crystal & space group & method & result \\
\hline
Zr$_2$As$_3$Se & P4mm & r2SCAN meta-GGA & mean Bader atomic volume of zirconium 13.7 Å3; mean Bader atomic volume of arsenic 21.7 Å3; mean Bader atomic volume of selenium 24.6 Å3 \\
C15H11BrO3S & P-1 & r2SCAN+rVV10 & valence-band separation E$_{v1}$ − E$_{v2}$ 0.02 eV \\
FeAu$_8$ & I4/mmm & r2SCAN meta-GGA & bandgap calculated with spin–orbit coupling (SOC) 0.00 eV \\
Mg$_6$Rh$_5$Ir & Immm & r2SCAN meta-GGA & mean Bader atomic volume of magnesium 5.1 Å3; mean Bader atomic volume of rhodium 23.9 Å3; mean Bader atomic volume of iridium 27.0 Å3 \\
HfZr$_2$Ni$_2$AuZn$_3$ & Amm2 & r2SCAN meta-GGA & R(450 nm) 56 %; R(550 nm) 60 %; R(633 nm) 59 %; R(650 nm) 57 % \\
FrIn4Br5 & C2/m & r2SCAN+rVV10 & energy above the ground-state hull 88 meV/atom; ρ 4.77 g/cm³; formation energy with SOC -0.906 eV atom⁻¹ \\
Sr4CdTl3 & I4/mmm & r2SCAN meta-GGA & spectral position of the reflectivity minimum 560 nm; minimum reflectance of the dip 55 % \\
HfCoRu$_2$C & P4/mmm & r2SCAN meta-GGA & optical dielectric constant (real part, 633 nm) 15; optical dielectric constant (imaginary part, 633 nm) 19 \\
ZnSiN2 & I-42d & r2SCAN meta-GGA & main component V$_{zz}$ of the EFG tensor at Zn 4.10 ×10²¹ V/m²; asymmetry parameter of the electric field gradient at Zn 0.00; Zn NQCC (absolute value) 12.1 MHz; highest nuclear quadrupole resonance frequency of zinc 3.63 MHz; main component V$_{zz}$ of the EFG tensor at Si -0.79 ×10²¹ V/m²; asymmetry parameter of the electric field gradient at Si 0.00 \\
hexagonal Cs$_2$NaGaF$_6$ & - & r2SCAN meta-GGA & energy above the ground-state hull 0.0 meV/atom; cohesive energy E$_c$ 4.13 eV atom⁻¹; ρ 4.65 g/cm³ \\
Fe$_2$SnBr$_6$Cl$_2$ & P$\bar{3}$ & r2SCAN+U+rVV10 & number of 3d electrons per iron atom in filled states 5.9; band center ε_3d − E$_{VBM}$ of occupied Fe states -5.91 eV; number of 5s electrons per tin atom in filled states 1.9; band center ε_5s − E$_{VBM}$ of occupied Sn states -4.87 eV; number of 5p electrons per tin atom in filled states 1.4; number of 4p electrons per bromine atom in filled states 5.4 \\
Y$_4$InC$_2$Bi & P$\bar{6}$m2 & r2SCAN meta-GGA & calculated electronic band gap 0.00 eV \\